{"compound": "regular Si-O bond near the interface of HfO₂/SiO₂ on the Si(110) surface", "system": "1.0 Å into the amorphous SiO2 from interface 1, the upper (110) face of Si against SiO2, total charge 0, reaction: among the atoms of Si-O + HF, a step that breaks O-H and F-H and forms O-H, Si-F, O-Hf and Si-F", "method": "RPBE", "remark": "one path at one site in one model; not checked against measurements", "ΔE_IS vs. neutral site + HF(g) [eV]": 0.50, "final-state energy on the reaction path, measured from the unreacted neutral site and isolated HF [eV]": 0.98}